DFT results

Hf₃Au₄ (I4/mmm, no. 139)
functional: r2SCAN
intraband plasma frequency: 3.86 eV
rms band velocity at the Fermi level: 5.58 ×10⁵ m/s
λ × ρ0: 19.5 ×10⁻¹⁶ Ω m²
lowest Drude plasma frequency: 2.30 eV
Drude plasma energy (maximum over directions): 4.44 eV
resistivity–mean free path product along the best axis: 14.7 ×10⁻¹⁶ Ω m²

Ba₂SrCaCu (P4/mmm, no. 123)
functional: r2SCAN
zz component of the Cu electric-field-gradient tensor in its principal axis system: -3.02 ×10²¹ V/m²
quadrupole asymmetry parameter for copper: 0.00
abs(CQ) for Cu: 16.1 MHz
highest pure quadrupole resonance frequency of copper: 8.04 MHz

AcMgSnBr (R3̄m, no. 166)
functional: HSE06
theoretical Eg: 1.01 eV

Rb3Ce3ZrS8 (R-3m)
functional: HSE06
theoretical minimum direct band gap: 2.52 eV

MgFeF₄ (P1̄, no. 2)
functional: r2SCAN+U
electron effective mass in a direction tilted 18 degrees from the c axis: 25 m_0
electron effective mass at 11° from the b axis: 27 m_0
electron mass in a direction 11° away from the perpendicular to the b–c plane: 34 m_0

K₂Np₂TiS₆ (C2/m, no. 12)
functional: HSE06
theoretical minimum direct band gap: 0.71 eV

Hf₂Mn₅B₄ (Fmmm, no. 69)
functional: r2SCAN
shear modulus of elasticity: 110 GPa
modulus of elasticity: 272 GPa
Poisson coefficient: 0.24
volumetric mass density: 9.04 g/cm³
bulk modulus under hydrostatic loading: 174 GPa
AU: 0.57

YPd₅As₂ (Immm, no. 71)
functional: r2SCAN
interband ε2 at 3 eV: 9.8
interband ε2 at 5 eV: 5.8

ThSi2-type barium digermanide
functional: r2SCAN
mean Bader basin volume V_Bader of Ba: 28.0 Å³
mean Bader basin volume V_Bader of Ge: 28.3 Å³

ordered Mg₀.₅Zn₂.₅Pd (Pbam, no. 55)
functional: r2SCAN
mean Bader basin volume V_Bader of Mg: 5.4 Å³
mean Bader basin volume V_Bader of Pd: 19.7 Å³
mean Bader basin volume V_Bader of Zn: 14.0 Å³

LaPd₄Ag (F4̄3m, no. 216)
functional: r2SCAN
ΔHf: -0.56 eV atom⁻¹

ScZr₂Cu (I4/mmm, no. 139)
functional: r2SCAN
mean Bader basin volume V_Bader of Sc: 12.5 Å³
mean Bader basin volume V_Bader of Zr: 23.4 Å³
mean Bader basin volume V_Bader of Cu: 21.5 Å³

TlAcF₄ (I4₁/amd, no. 141)
functional: r2SCAN
electron effective mass for density of states calculations: 1.9 m_0
effective density of states for electrons at T = 300 K: 6.6e+19 per cm³
splitting between the lowest and second-lowest conduction bands: 0.59 eV
hole effective mass: 5.0 m_0
valence-band density-of-states effective mass: 11 m_0
valence band effective density of states Nv at 300 K: 9.6e+20 per cm³

In₂Cr₃F₈ (P1̄, no. 2)
functional: r2SCAN+U+rVV10
Weiss constant θ: -671 K

Sc₂InAl₂ (Cmmm, no. 65)
functional: r2SCAN
wavelength of the dip in reflectivity: 460 nm
reflectance at the dip: 48 %

YAgSn₂S₄ (P2/m, no. 10)
functional: r2SCAN
mean atomic volume: 23.1 Å3/atom

CrAu₅ (C2/m, no. 12)
functional: r2SCAN
Bader partial charge averaged over Cr sites: 1.02 e
Bader partial charge averaged over Au sites: -0.20 e

SrRh₂Ir₃ (P6/mmm, no. 191)
functional: r2SCAN
minimum Rh–Ir interatomic distance: 2.64 angstrom
minimum Sr–Rh interatomic distance: 3.08 angstrom

CsK₂Al₃F₁₂ (R3̄m, no. 166)
functional: r2SCAN
ΔE_hull: 64 meV atom⁻¹
cohesive energy per atom: 4.91 eV atom⁻¹
volumetric mass density: 3.21 g/cm³

ScZrZnAl (P4mm, no. 99)
functional: r2SCAN
shear modulus of elasticity: 49.3 GPa
modulus of elasticity: 126 GPa
Poisson coefficient: 0.28
volumetric mass density: 5.06 g/cm³
bulk modulus under hydrostatic loading: 96.9 GPa
AU: 3.2

AgAlP2O7 (P21/c)
functional: r2SCAN
zz component of the Ag electric-field-gradient tensor in its principal axis system: -7.79 ×10²¹ V/m²
quadrupole asymmetry parameter for silver: 0.29
zz component of the Al electric-field-gradient tensor in its principal axis system: 0.46 ×10²¹ V/m²
quadrupole asymmetry parameter for aluminum: 0.06
abs(CQ) for Al: 1.63 MHz
highest pure quadrupole resonance frequency of aluminum: 0.489 MHz

W2Co21B6 (Fm-3m)
functional: r2SCAN
tungsten 5d occupation number per atom: 5.0
band center ε_5d − EF of occupied W states: -3.54 eV
cobalt 3d occupation number per atom: 7.8
band center ε_3d − EF of occupied Co states: -2.65 eV
boron 2p occupation number per atom: 2.9
band center ε_2p − EF of occupied B states: -4.76 eV

Rb₂CaZn₂O₄ (C2/m, no. 12)
functional: r2SCAN
ΔHf: -1.86 eV atom⁻¹

LaFeC (C2/m)
functional: r2SCAN
minimum Fe–C interatomic distance: 1.87 angstrom
minimum La–C interatomic distance: 2.64 angstrom

Ca₅Pt₂In (I4/mcm, no. 140)
functional: r2SCAN
color coordinate L*: 80
a* (CIELAB colour): 1
b*: 4
CIE 1976 a,b chroma: 4

Y₃Ir₂PdIn₂Sn (Amm2, no. 38)
functional: r2SCAN
total DOS at the Fermi energy calculated with SOC: 0.68 per eV per atom

CrMn₂CuN (P4̄m2, no. 115)
functional: r2SCAN
density of states at the Fermi level: 0.34 per eV per atom

LaPdCuSb₂ (P4/nmm, no. 129)
functional: r2SCAN
total DOS at the Fermi energy calculated with SOC: 0.47 per eV per atom

Mg₅Rh₃ (I4/mmm, no. 139)
functional: r2SCAN
Rh 4d projected DOS at the Fermi level (states/eV per Rh atom): 0.28

A-site-ordered perovskite BaLaCo₂O₆ (P4/mmm, no. 123)
functional: r2SCAN+U
shear modulus of elasticity: 85.7 GPa
modulus of elasticity: 220 GPa
Poisson coefficient: 0.28
volumetric mass density: 6.80 g/cm³
bulk modulus under hydrostatic loading: 169 GPa
AU: 0.07

Ra₂GdAg₅S₆ (C2/m, no. 12)
functional: r2SCAN
silver 4d occupation number per atom: 9.8
occupied Ag 4d band centre relative to the VBM: -3.59 eV
gadolinium 5d occupation number per atom: 1.8
gadolinium 4f occupation number per atom: 7.1
occupied Gd 4f band centre relative to the VBM: -4.96 eV
sulfur 3p occupation number per atom: 5.1

MgCoBr₄ (C2/m, no. 12)
functional: r2SCAN+U+rVV10
abs(CQ) for Co: 84.2 MHz
highest pure quadrupole resonance frequency of cobalt: 18.0 MHz